## Ag6PdF8 in P-31m, #162
HSE06 results
computed minimum direct band gap: 2.16 eV

## C5H4CoNO3P in P2_1/c, #14
HSE06 results
computed minimum direct band gap: 3.85 eV

## Ca2Sn3O8 in P6_3mc, #186
HSE06 results
computed minimum direct band gap: 3.95 eV
computed energy gap including spin-orbit interaction: 3.92 eV
computed smallest same-k valence-to-conduction gap with SOC: 3.95 eV

## rutile-type CaCl2
HSE06 results
computed minimum direct band gap: 6.92 eV
computed energy gap including spin-orbit interaction: 6.92 eV
experiment: CaCl2 (Pnnm): band gap 10.5 eV (single crystal, XPS and quantum yield)

## BaCa2Ti2H14 in I4/mmm, #139
HSE06 results
computed minimum direct band gap: 3.30 eV
computed energy gap including spin-orbit interaction: 2.30 eV

## AcZrRuO6 in P312
HSE06 results
computed minimum direct band gap: 3.01 eV

## Tl2U2SnTe6 in C2/m, #12
HSE06 results
computed minimum direct band gap: 1.16 eV

## K2NaUCl6 in P2_1/c, #14
HSE06 results
computed minimum direct band gap: 3.27 eV

## Ag2RuF6 in C2/m, #12
HSE06 results
computed minimum direct band gap: 2.44 eV

## ordered Ba0.5Sr0.5As in Cm, #8
HSE06 results
computed minimum direct band gap: 0.48 eV
computed energy gap including spin-orbit interaction: 0.29 eV
computed smallest same-k valence-to-conduction gap with SOC: 0.47 eV

## Pr6Si4S17 in P-1, #2
HSE06 results
remark: 4f levels left out
computed minimum direct band gap: 3.50 eV

## Mg2FeRuO6 in R3, #146
GW (G₀W₀@r2SCAN) results
computed minimum direct band gap: 2.06 eV
energy separation between the spin-up and spin-down valence band maxima: 0.07 eV
separation of the spin-resolved conduction band edges E_c↑ and E_c↓: 0.63 eV
quasiparticle renormalization factor Z at the VBM: 0.70
Z_CBM: 0.68

## monoclinic LiYO2 in P2_1/c, #14
HSE06 results
computed minimum direct band gap: 5.80 eV
computed energy gap including spin-orbit interaction: 5.79 eV

## Tm2NpN4 in Pbam, #55
HSE06 results
remark: 4f levels left out
computed minimum direct band gap: 2.63 eV

## Cu2ZrSn2S5 in C2/m, #12
HSE06 results
computed minimum direct band gap: 1.19 eV
computed energy gap including spin-orbit interaction: 0.70 eV
computed smallest same-k valence-to-conduction gap with SOC: 1.18 eV

## C22H16F6O2S2 in P-1
HSE06 results
computed minimum direct band gap: 3.10 eV
computed energy gap including spin-orbit interaction: 3.09 eV

## Hf2ZrS6 in C2/m, #12
GW (G₀W₀@r2SCAN) results
computed minimum direct band gap: 2.14 eV
quasiparticle renormalization factor Z at the VBM: 0.76
Z_CBM: 0.77
computed energy gap including spin-orbit interaction: 2.01 eV
computed smallest same-k valence-to-conduction gap with SOC: 2.13 eV

## Ba6AmO8 in Fm-3m, #225
HSE06 results
computed minimum direct band gap: 2.58 eV

## BiCd2ZrO6 in R3, #146
HSE06 results
computed minimum direct band gap: 1.89 eV

## KC2O2N7 in P21/c
r2SCAN results
computed minimum direct band gap: 2.35 eV

## K3PdO2 in Pnnm
HSE06 results
computed minimum direct band gap: 1.88 eV

## Cs2Li2HfSe4 in C222, #21
r2SCAN+rVV10 results
computed minimum direct band gap: 3.21 eV
computed energy gap including spin-orbit interaction: 2.92 eV

## Ba4N2BrCl in R-3m
HSE06 results
computed minimum direct band gap: 1.90 eV
computed energy gap including spin-orbit interaction: 1.89 eV

## MnGa2Br8 in C2/m, #12
r2SCAN+U+rVV10 results
computed minimum direct band gap: 3.22 eV

## Pb2Cd3(SeO3)4I2 in P2/c
r2SCAN results
computed minimum direct band gap: 3.45 eV
computed energy gap including spin-orbit interaction: 3.00 eV

## BiCoS in P2_13, #198
HSE06 results
computed minimum direct band gap: 1.09 eV
computed energy gap including spin-orbit interaction: 0.75 eV
computed smallest same-k valence-to-conduction gap with SOC: 0.98 eV

## Cs2LiCrS4 in Fddd, #70
HSE06 results
computed minimum direct band gap: 1.34 eV

## Na2Ca(CO3)2 in R-3, #148
HSE06 results
computed minimum direct band gap: 6.92 eV
computed energy gap including spin-orbit interaction: 6.63 eV

## CsNaRuBr6 in C2, #5
HSE06 results
computed minimum direct band gap: 1.78 eV

## CsAuO in I4/mmm, #139
HSE06 results
computed minimum direct band gap: 2.47 eV
computed energy gap including spin-orbit interaction: 2.38 eV
computed smallest same-k valence-to-conduction gap with SOC: 2.38 eV

## KEuMo2O8 in P-1, #2
r2SCAN results
computed minimum direct band gap: 0.49 eV

## RbMnPdCl6 in Cm
HSE06 results
computed minimum direct band gap: 1.37 eV